First-principles data

Task: estimate the rev-vdW-DF2 result for an ordered monolayer of the phosphonic acid C10H6F17O3P (R-PO(OH)2 → RPO3H* + ½ H2, R = 1H,1H,2H,2H-perfluorodecyl) on clean Rh(111) (2.68 × 10¹⁴ molecules/cm², 1 per cell) (remark: this kind of calculation missed its lab check).
Answer: monolayer thickness (from the uncoated surface's top atom to the molecules', not counting H) 13.0 Å

Q: What does rev-vdW-DF2 give for an ordered monolayer of the phosphonic acid C2H7O3P (R-PO(OH)2 → RPO3H* + H*, R = ethyl, H* on a surface anion) on unmodified AlN (10-10) surface (4.32 × 10¹⁴ molecules/cm², 2 per cell) (remark: this kind of calculation missed its lab check; protons moved, so the layer isn't quite the equation's product; the molecules pull a cation off the surface, and may etch it)?
A: The monolayer thickness (from the uncoated surface's top atom to the molecules', not counting H) is 4.9 Å.

Task: estimate the rev-vdW-DF2 result for an ordered monolayer of the alkyne C10H18 (R-C≡CH → RCC* + ½ H2, R = octyl) on bare Pt(111) (4.28 molecules per nm², 2 per cell) (remark: this kind of calculation missed its lab check).
Answer: monolayer thickness (from the uncoated surface's top atom to the molecules', not counting H) 9.8 Å

Q: What does rev-vdW-DF2 give for an ordered monolayer of the thiol C2H6S (R-SH → RS* + H*, R = ethyl, H* on a surface anion) on unmodified GaN (10-10) surface (3.04 × 10¹⁴ molecules/cm², 1 per cell) (remark: this kind of calculation missed its lab check)?
A: The monolayer thickness (from the uncoated surface's top atom to the molecules', not counting H) is 2.9 Å.

Task: estimate the rev-vdW-DF2 result for an ordered monolayer of the phosphonic acid C18H39O3P (R-PO(OH)2 → RPO3H* + ½ H2, R = octadecyl) on clean Ir(111) (4.49 × 10¹⁴ molecules/cm², 2 per cell) (remark: this kind of calculation missed its lab check; a proton has passed between the heads, so the equation gives their average form).
Answer: monolayer thickness (from the uncoated surface's top atom to the molecules', not counting H) 21.9 Å